h-BN (space group P63/mmc), B on N's site next to Mg on B's site, at the measured lattice, charge 0, spin 1/2, about C1 symmetry, nucleus: N with 3 B at 1.41 to 1.46 Å, 2.67 Å from the atom with the most spin by r²SCAN on HSE06 geometries (remark: in a test radical the isotropic part was over 25% off the all-electron value) → isotropic hyperfine parameter A_iso of ¹⁴N 1.91 MHz, dipolar hyperfine coupling T of ¹⁴N (A∥ = A_iso + 2T) 1.71 MHz
pristine NiSi(010) in the Pnma setting with b as the smallest lattice parameter, O atom (bonded to C and Si, and to Si of the surface) of intact adsorbed Si(OEt)4, at a coverage of 0.44/nm² by PBEsol ΔSCF on r²SCAN+rVV10 geometries (remark: its lab check passed, but had no case like this; the thin slab distorts; the surface is metastable, as it has a lower form) → binding energy of the O 1s photoemission line (zero at the Fermi level, calibrated using one measured line) 534.00 eV
polar orthorhombic (Pca21) Hf0.5Zr0.5O2 with La on 12.5% of the cation sites, Ti on 6.25% of the cation sites and compensating vacancies on 3.12% of the O sites, stress-free, one quasi-random Hf13Zr13La4Ti2O62 cell by DFT (LDA) (remark: not checked against measurements; the polar phase is strongly distorted) → average high-frequency dielectric constant ε∞ 5.32
SiO2/GaN (polar faces), O atom (bonded to 1 Si at 1.59 Å and 1 Ga at 1.78 Å with an angle of 123°; 2.8 Å from the defect's centre; 1.5 Å into the amorphous SiO2 from the interface at the N face (000-1) of GaN) at an N dangling bond (backed by three Ga) with S in place of the N (charge 0; 0.4 Å into the GaN from the interface at the N face (000-1) of GaN) in a stack by PBEsol ΔSCF on HSE06 geometries (remark: atoms' shifts narrowly missed their lab check; one small model of the interface) → O 1s chemical shift relative to the same atom in the absence of the defect -0.33 eV, initial-state term of ΔEB(O 1s) relative to the same atom in the defect-free model -0.34 eV, O 1s chemical shift due to final-state effects, relative to the same atom in the defect-free system 0.01 eV
β-Si3N4(0001) with surface group densities of 6.0 nm⁻² for NH2 and 6.0 nm⁻² for NH, etch step (*N)SiF3 + SF4(g) → *N(SF3) + SiF4(g) (SF4 breaking the last Si-N back bond; once the site has reacted with 2 HF; the site also has a dative bond), periodic slab with a lateral area of 1.50 nm² by RPBE//r²SCAN+rVV10 (remark: not checked against measurements; other bonds change too; the reference surface relaxed to a lower form) → net energy change from isolated reactants to isolated products 0.49 eV, reaction energy from separated reactants to adsorbed products 0.77 eV
a single Ni adatom on Ni(111) under 3% of biaxial compression by transition-state theory on r²SCAN+rVV10 with RPBE's prefactor (remark: not checked against measurements) → site-to-site jump frequency per path along the easiest direction at 25 °C 5e+10 s⁻¹, site-to-site jump frequency per path along the easiest direction at 100 °C 1.1e+11 s⁻¹
GaN(0001), with H on three in four of the top Ga atoms, recoil ejection of GaH from the surface, single trajectory, recoil energy 9.915 eV, whole GaH group kicked along the outward surface normal, 3 Ga–N bonds to the surface, group's Ga atom 1.55 Å below the topmost atom, 1.05 nm² cell, 0 K by r²SCAN molecular dynamics → highest force resisting detachment of GaH from the surface 5.79 eV/Å, outward z-displacement of GaH at the point of maximum force 1.11 Å, GaH exit angle relative to the normal as it clears the surface 5 degrees, in-plane centre-of-mass kinetic energy of the GaH group as it comes free 0.00 eV, rovibrational kinetic energy of GaH as it clears the surface 0.02 eV, Ek(slab) when the GaH gets clear of the surface 1.12 eV
baddeleyite (zirconium(IV) oxide), pair made of F at the O position and Y at the Zr position, ground-state structure at each charge state q by hybrid DFT (HSE06) (remark: not checked against measurements) → acceptor ionization energy (0/−) 5.21 eV, pressure derivative of the (0/-1) level position above the valence-band maximum 11 meV/GPa, pressure coefficient of the (0/-1) transition level relative to the conduction band, as depth below the CBM -14 meV/GPa
InAl3P4 (space group P-43m), Rh on Al's site, an ordered alloy by DD-RSH-CAM → PL band width W(300 K) for electron capture by the +1 state 0.24 eV
dimerized Ge(100)-(2×1) with one terminal Ge-H bond per dimer atom, etch step (*Ge)2(*GeH)Ge• + SF4(g) → (*Ge)2(*GeH)GeF + SF3(g) (the dangling bond taking F from SF4), periodic slab with a lateral area of 1.28 nm² by r²SCAN+rVV10 (remark: its k-points omit Γ, so the gap may be too wide) → position of the slab's highest filled level prior to reaction, with the vacuum level set to zero -4.93 eV, lowest unoccupied level of the slab relative to the vacuum level before reaction -4.18 eV
clean Si0.75Ge0.25(001)-2×1, strained to the lattice of Si (−1.0%), reaction Te (adatom) + Si (top layer) → Te (top layer) + Si (adatom) (an adatom's exchange into the top layer), 2.36 nm² cell by HSE06-D3(BJ)//r²SCAN+rVV10 (remark: not checked against measurements; a bare dimer is flat rather than buckled in some state; one random arrangement of the alloy) → net energy change on reaction, ΔE 0.86 eV
zinc-blende InP (space group F-43m), Be on In's site next to S on P's site, charge 0, C3v symmetry, local vibrational mode: the highest of 6, 2-fold degenerate by HSE06 at r²SCAN's lattice → harmonic vibrational frequency (64-site supercell, single k-point) 485 cm⁻¹
Zr4Al3 (space group P6/mmm), randomly distributed Al vacancies, concentration 14% on the aluminum sublattice, 6.2 per 100 sites overall, frozen ions, orientationally averaged by LDA + Kubo-Greenwood on PBEsol geometries → ρ_res 60.9 μΩ·cm, specific residual resistivity of the defects ρ0/c 9.8 μΩ cm per % of sites
near-interfacial oxygen vacancy in the HfO2/GaAs(110) system, 4.2 Å from the upper (110) face of GaAs, interface 1, into amorphous HfO2, 4 Hf bonded by hybrid DFT (HSE06) (remark: one site in one model; one charge is only metastable; the glass itself may hold the carrier; the defect moves or rebonds away from this site; includes a wider rearrangement of the stack; a lower structure may be missing; this method missed its lab check) → ε(+2/0) − E_VBM, GaAs 1.39 eV, distance below the GaAs CBM of the Fermi level at which charge states +2 and 0 have equal formation energy -0.14 eV, (+2/0) charge transition level above the VBM of amorphous HfO2 4.82 eV, thermodynamic transition level (+2/0), energy below the conduction band minimum of amorphous HfO2 0.73 eV
the gas-phase abstraction Ti(CH3)2Cp2 + O → Ti(CH2)(CH3)Cp2 + OH by PW6B95-D3(BJ)//ωB97X-D3(BJ) (remark: the same calculation in ωB97M-V missed its lab check on transition metals' reaction enthalpies) → H(products) − H(reactants) at 298 K -26.5 kJ mol⁻¹
clean (110)-oriented GaP surface, reaction GaCl3(g) → GaCl2* + Cl* (dissociative adsorption; GaCl2 goes to the P atom and Cl to the Ga atom) at two bonded surface atoms (bare Ga and bare P), periodic cell with a 1.25 nm² cross section by r²SCAN+rVV10 → surface-normal dipole of the simulation cell at the TS minus that of the surface before reaction (positive outwards) -0.28 e Å, outward dipole moment change of the cell, from the pre-step surface to the adsorbed products -0.07 e Å
amorphous In2O3, O atom (bonded to 4 In at 2.10 to 2.41 Å), defect-free, quenched sample 6 by LAK on r²SCAN geometries (remark: such values missed their lab check; a learned potential made the glass) → oxygen-17 quadrupolar coupling C_Q 2.18 MHz
α-quartz silicon(IV) oxide (space group P3221), pair made of C at the O position and P at the Si position, overall spin moment 1 μB when the defect charge is +2, 2 μB when it is +1, metastable arrangement when it is +1 by hybrid DFT (HSE06) (remark: one charge is never the lowest (negative U); it has rearranged away from the named sites; the pair isn't bound at some charges) → ΔQ (+2/+1) 9.67 amu^½ Å, largest shift in atomic position between the relaxed +2 and +1 charge states 0.70 Å
wurtzite Al0.86Sc0.14N(0001) film sandwiched between two Ta(111) electrodes under short-circuit boundary conditions, 8-cation-layer monodomain film, minority cations ordered in zigzag chains, sharp interfaces, bcc Ta electrodes strained to the film lattice by LDA on r²SCAN+rVV10 geometries (remark: the same calculation in HSE06 missed its lab check; an electrode reconstructed) → electron SBH at the interface on the tail side of the polarization vector 1.34 eV, EC − EF at the interface that the polarisation points towards 1.22 eV, hole barrier height for polarization directed away from the interface 1.86 eV, p-type SBH (polarization into the interface) 1.98 eV
bare Al(111), band of the wag of CH2 bonded to C and Ru (2 modes per cell) at the reacting site after the step Ru(dmbd)(CO)3 → Ru(dmbd)(CO)2* + CO* (dmbd = 2,3-dimethylbutadiene), 1.1 nm² cell by r²SCAN+rVV10 (remark: such values missed their lab check in r2SCAN+rVV10; the product may have lower forms) → lower end of the band's harmonic frequency range 931 cm⁻¹, ν̃_harm of the band's highest-wavenumber component 966 cm⁻¹
4H-carborundum (space group P63mc), pair made of As at the Si position and a vacant Si site, 4H polytype, charge -3, on the Si site with 4 C at 1.88 to 1.89 Å and the Si site with 4 C at 1.89 to 1.90 Å, atom: C with 2 Si at 1.79 Å and 1 As at 1.82 Å, 1.8 Å from the defect by DFT (r2SCAN) → ground-state Bader charge of C -2.07 e, Δq_Bader(C) relative to the pristine bulk 0.66 e
the reactant complex of the gas-phase protolysis W(CH3)4(OH)2 + H2O → W(CH3)3(OH)3 + CH4, singlet by PBE0-D3(BJ)//ωB97X-D3(BJ) (remark: not checked against measurements) → ΔH(298 K) relative to separated reactants -23.8 kJ mol⁻¹
bond cleavage in CH3CH2OH* to yield CH2CH2OH* and H* on Rh(111) with an acetylacetonate adlayer of 1.9 ligands nm⁻², 1.57 nm² cell, acac: acetylacetonate by RPBE//rev-vdW-DF2 (remark: any barrier to entering the layer is left out) → energy of the activated complex relative to the reactant in the gas phase 1.29 eV
Be-doped InAlP2 (P-4m2, 6.25% of Al sites substituted, 6.8×10²⁰ cm⁻³), periodically doped ordered alloy, neutral impurities, r2SCAN cell parameters from before doping, excluding SOC by HSE06 on r²SCAN geometries (remark: not checked against measurements) → undoped-host energy of the Γ–Z conduction valley 0.21 of the way from Γ toward Z, measured from the CBM 0.135 eV, doped-minus-undoped energy of the conduction valley at 0.21 of the way from Γ to Z relative to the conduction band edge -0.013 eV, undoped-host energy of the conduction-band valley at R measured from the conduction band minimum 0.323 eV, shift on doping of the R conduction valley relative to the conduction band minimum -0.034 eV
aluminium nitride, pair made of Be at the Al position and Ti at the Al position, charge -1, spin 1/2, about Cs symmetry, nucleus: Al with 4 N at 1.87 to 1.92 Å, 3.26 Å from the atom with the most spin, mean of 2 alike by hybrid DFT (HSE06) → Voronoi atomic spin population ρ 0.005 electrons, l = 0 projected spin population in the atom's PAW sphere 0.001 electrons, p-orbital spin population in the atom's PAW sphere 0.002 electrons, integrated d spin density inside the atomic PAW sphere 0.001 electrons
wz-GaN:Mg,Si with 8.33% Mg and 8.33% Si as percentages of all cation sites, (0001) layer under equibiaxial strain of 0%, one Ga40Mg4Si4N48 special quasi-random cell, domain-wall-free polarity inversion through the h-BN-like layered structure by DFT (LDA) (remark: the same calculation in r2SCAN+rVV10 missed its lab check; real films switch at far lower fields) → Ec,int from the path's maximum slope, forward direction 44.3 MV/cm, Ec (intrinsic, max. path slope, backward) 42.5 MV/cm
hydroxylated anatase-phase TiO2 (001), terminal OH site density 4.7 per nm², reaction O-Ti(NMe2)3* → O-Ti(NMe2)(NMeCH2)* + HNMe2 (hydrogen transfer between ligands; following O-H* + Ti(NMe2)4 → O-Ti(NMe2)3* + HNMe2; the grafted Ti is bonded to one O of the surface), 1.28 nm² slab cell by HSE06-D3(BJ)//r²SCAN+rVV10 (remark: not checked against measurements; the starting surface has a lower form) → activation barrier 1.60 eV, reverse barrier height with respect to the products in their adsorbed state 0.68 eV
a-In-Ga-O (cation ratio In:Ga = 1:2), Ga atom (bonded to 4 O; 3.85 Å from the defect) at an O vacancy holding one H (charge +1; as H on metal; the missing O was bonded to 3 In and 1 Ga; nearest metals Ga at 1.9 Å, In at 2.1 Å, In at 2.3 Å, In at 2.7 Å and In at 3.6 Å) by DFT (r2SCAN) (remark: such values missed their lab check; a learned potential made the glass; the sign means little, as η is near 1) → quadrupole interaction constant C_Q of the ⁷¹Ga nucleus -14.4 MHz, η (EFG) 0.91
the Ti-terminated C49 TiSi2(010) / 7 atomic planes of Ta-terminated rock-salt TaN(111) / Ti-terminated C49 TiSi2(010) junction, listed from the bottom up, matched at 8:12:8 surface cells, strained by up to 2.9%, each crystal's close-packed rows turned from the last one's by 11° then 11° by DFT (r2SCAN) (remark: this method missed its lab check; an idealized interface) → interfacial work of adhesion, TaN to upper TiSi2 4.08 J m-2
Ta5N6 (space group P63/mcm), O interstitial, preferred site, O chemical potential from O2(g) by RPBE on rescaled r²SCAN geometries (remark: not checked against measurements; the real crystal is probably full of vacancies, unlike this ideal one) → solution energy E_sol excluding zero-point energy 1.15 eV, E_sol incl. r2SCAN ZPE 1.21 eV
monoanion [Cu(C7H5O3)(OH)]⁻ in water solution, linear, singlet, ligand bound by 1 carboxyl O, protonated at phenolic O; ligand, in any protonation state: salicylate by B3LYP-D4/C-PCM with no outer waters → Cu–O(carboxyl) distance 1.882 Å, Cu–OH bond length 1.844 Å
InGaZnO4 (amorphous, initially bare) after HCl adsorption to a surface coverage of 6.0 per square nanometer, removal of one surface atom as ZnCl2(g), lateral cell area of 1.16 nm² by HSE06//r²SCAN+rVV10 (remark: not checked against measurements; a rebuilt layer, which a real surface needn't reach; an upper bound; one patch of a glass that a learned potential made) → energy of removal at the most favourable site found, using surface ligands where any are needed 1.58 eV